Calculated properties

With r2SCAN+rVV10, we obtain for LaMgSb2 in P4/nmm a theoretical density of 6.05 g cm⁻³, a cohesive energy of the solid of 3.83 eV atom⁻¹ and an electronic density of states at the Fermi level N(EF) of 0.35 per eV per atom.
With GGA-PBEsol, we obtain for tetragonal IrAl₂Ge₃ in I4cm a theoretical density of 7.56 g cm⁻³ and an electronic density of states at the Fermi level N(EF) of 0.43 per eV per atom.
With r²SCAN, we obtain for orthorhombic IrSnAs in Pmn2₁ a theoretical density of 11.04 g cm⁻³, a cohesive energy of the solid of 4.75 eV atom⁻¹ and an electronic density of states at the Fermi level N(EF) of 0.163 per eV per atom.
Calculations on monoclinic AgAuI₂Cl₂ in C2/c with r2SCAN+D4 yield a theoretical density of 5.76 g cm⁻³ and an energy above the lowest-energy combination of other phases of 3 meV per atom.